First-principles data

CoRh3As4S4 [R3] by GW (G₀W₀@r²SCAN) → calculated min. direct gap 2.130 eV
Hf4Si2CO [P-3m1] by r²SCAN → cell volume per atom 15.0 Å³ per atom
CaInBr3 [R3m] by RPA@r²SCAN → enthalpy of formation -1.75 eV per atom
CsMgNaPb [Ama2], +0.75% uniaxial strain along [001] by PBEsol → cell volume per atom 39.9 Å³ per atom